| formula | case | theory | remark | C_Q (e²qQ/h) of ²H [MHz] | quadrupolar asymmetry parameter η_Q |
|---|---|---|---|---|---|
| amorphous Ga-Zn oxide (Ga:Zn = 1:2) | H atom (neighbours Ga at 1.63 Å (which has 4 O), Zn at 1.76 Å (3 O); nearest O at 2.46 and 2.52 Å) at an O vacancy holding one H (charge -1; as H on metal; the missing O was bonded to 1 Ga and 3 Zn; nearest metals Zn at 1.5 Å, Zn at 1.6 Å, Zn at 1.8 Å, Zn at 2.0 Å and Zn at 3.3 Å) | HSE06 on r2SCAN geometries | such values missed their lab check, which had only other elements; a learned potential made the glass; metals trap two of the electrons, and in HSE06 such forms are almost never as stable as charge +1 | 0.092 | 0.04 |